Simulation summary

At the rev-vdW-DF2 level, BeIBr [Pmm2] shows a formation energy of -0.75 eV/atom.
According to r2SCAN, Cs2TeO3 (cesium tellurite) [P-3] has a formation energy of -1.62 eV/atom.
At the r2SCAN level, BaCaGe [Pnma] shows a formation energy of -0.72 eV/atom.
According to r2SCAN, intermetallic YbCuAl [P-62m] has a formation energy of -0.39 eV/atom.
According to r2SCAN, MgWB4 [P6/mmm] has a formation energy of -0.26 eV/atom.
According to r2SCAN, Ca2PdTiO6 [P21/c] has a formation energy of -2.55 eV/atom.
At the r2SCAN level, intermetallic ThPd2Tl [Fm-3m] shows a formation energy of -0.61 eV/atom.
At the r2SCAN level, the calcium nitride Ca3N [R-3] shows a formation energy of -0.65 eV/atom.
At the r2SCAN+rVV10 level, NiAs-type magnesium sulfide shows a formation energy of -1.67 eV/atom. When MgS (Fm-3m) is measured, the formation enthalpy is -346 kJ/mol (298.15 K).
At the PBEsol level, the cesium osmium oxide Cs2OsO5 [Pnma] shows a formation energy of -1.41 eV/atom.
At the r2SCAN+rVV10 level, Sr3Pd3GeP2 [P-6m2] shows a formation energy of -0.98 eV/atom.
According to r2SCAN+rVV10, Pd5IrTe4 [C2] has a formation energy of -0.31 eV/atom.
At the r2SCAN+rVV10 level, CaICl (calcium chloride iodide) [Pmn21] shows a formation energy of -2.29 eV/atom.
At the vdW-DF3-opt2 level, KCdI3 [R3c] shows a formation energy of -0.89 eV/atom.
According to PBEsol, intermetallic Ca2AgAl7 [P4mm] has a formation energy of -0.25 eV/atom.
According to r2SCAN, Ga2SiO5 [Pnnm] has a formation energy of -2.42 eV/atom.